## Rb3NaTh2S6 (C2/m)
r2SCAN+rVV10 shifted to the HSE06 gap results
onset of direct absorption at 1 per μm: 4.04 eV
computed onset above band gap: 0.15 eV
onset of direct absorption at 10 per μm: 4.21 eV
direct absorption at 589 nm: 0.00 per μm
efficiency of an ideal solar cell 0.5 μm thick by direct absorption: 0.0 %